Computed values

HfTi2Os3Al6 (Imm2) by HSE06 (remark: doubtful) -> harmonic mean of the directional hole effective masses 0.482 m_0
Pd$_3$WS$_3$Se$_2$ (Cm, monoclinic) by PBEsol+DMFT -> maximum dynamically screened moment of a d shell in the paramagnetic state 0.053 μB, maximum equal-time d-shell moment 0.892 μB, mass enhancement m*/m 1.031
MgGa$_2$GeO$_6$ (R3, rhombohedral) by r2SCAN+D3(BJ) -> lowest zone-centre optic mode frequency (negative when imaginary) 176.2 cm^-1, orientationally averaged electronic relative permittivity ε$_r$,∞ 3.713, n$_∞$ (orientational average) 1.927, extraordinary minus ordinary refractive index -0.026
ScZnGaAl (Pmmm, orthorhombic) by r²SCAN -> cell parameter a 4.001 Å, b lattice parameter 4.043 Å, c lattice constant 4.095 Å, ρ 5.189 g/cm^3, average nearest-neighbor distance 2.844 Å
Pb$_2$CaBiBr$_2$Cl (P4/mmm, tetragonal) by PBEsol -> cell volume per atom 33.9 Å³/atom
Ag2AlBSe4 (I-4) by r²SCAN -> Hill shear modulus 17.84 GPa, isotropic Young's modulus in the Voigt–Reuss–Hill (VRH) scheme 49.27 GPa, second-order elastic constant C$_{11}$ 94.65 GPa, second-order elastic constant C$_{12}$ 57.84 GPa, second-order elastic constant C$_{13}$ 59.21 GPa
Ba$_2$CaSnSeS$_3$ (Pm, monoclinic) by WC (remark: doubtful: it includes the strain energy of another functional's geometry) -> mixing energy relative to Ba$_2$CaSnSe$_4$ and Ba$_2$CaSnS$_4$ in the P2/m structure 7.376 meV/atom
Al$_3$Si (Pm-3m, cubic) by PBEsol -> cell volume per atom 15.6 Å³/atom
InGa3PBi3 (Pmm2) by AM05 -> cell volume per atom 30.2 Å³/atom
Bi$_2$STeF$_2$ (P3m1, trigonal) by PET-MAD-S 1.6+D3(BJ) (machine-learned potential) -> second-order elastic constant C$_{44}$ 4.14 GPa, ν$_{VRH}$ 0.355
ScInGa$_2$N$_4$ (P2/m, monoclinic), +3% uniaxial strain along [001], other dimensions held by HSE06 -> calculated minimum vertical band gap 1.898 eV
ZrTi5 (Cmmm) by r²SCAN -> density of states within about 0.2 eV of the Fermi energy 1.642 states/eV per atom, isotropically averaged Drude plasma energy 3.357 eV, ρ$_{0λ}$ averaged over transport directions 10.77 10⁻¹⁶ Ω m²
Ti3STe5 (P3m1), on the lattice of Zr3STe5 by HSE06 -> density of states within about 0.2 eV of the Fermi energy 0.234 states/eV per atom
SrHfPt (P4/nmm, tetragonal) by WC -> cell volume per atom 26.3 Å³/atom
Ba$_2$Sn (I4/mmm, tetragonal) by HSE06 (remark: doubtful: it relaxed to a cell whose proportions differ from the given one's by over 8%; without LO-TO splitting) -> maximum zone-center phonon frequency (no LO-TO splitting) 95 cm^-1
CuAsS (P-3m1, trigonal), on the lattice of CuAsSe by PBEsol (remark: without LO-TO splitting) -> maximum zone-center phonon frequency (no LO-TO splitting) 314 cm^-1